Within ωB97M-V//PBE0-D3(BJ) in PySCF, the gas-phase reaction GaH2(OH) → GaH(OH) + H (remark: not checked against measurements) is found to have a bond dissociation enthalpy at 298 K of 331.4 kJ/mol.
Within ωB97M-V//PBE0-D3(BJ), the gas-phase reaction Ru(guan)3 → Ru(guan)2 + guan (guan: N,N'-diisopropyl-2-dimethylamidoguanidinato) (remark: not checked against measurements) is found to have a bond dissociation enthalpy at 298 K of 269.0 kJ/mol, a Gibbs energy of reaction at 298 K and 1 bar of 192 kJ/mol, a Gibbs energy of reaction at 500 K and 1 bar of 140 kJ/mol and a Gibbs energy of reaction at 700 K and 1 bar of 89 kJ/mol.
the gas-phase reaction NH2I → NHI + H was studied in PBE0-D3(BJ) (remark: not checked against measurements), where its bond dissociation enthalpy at 298 K equals 382.6 kJ/mol and its reaction entropy at 298 K and 1 bar equals 115 J/(mol K).
the gas-phase reaction Ti(OMe)3(OEt) → Ti(OMe)2(OEt) + OMe was studied in ωB97M(2)//PBE0-D3(BJ) (remark: not checked against measurements), where its bond dissociation enthalpy at 298 K equals 391.5 kJ/mol.